DFT results

## antiperovskite Mn3PdN
PET-OMat-S (machine-learned potential) results
remark: not the ground state
bulk modulus: 158 GPa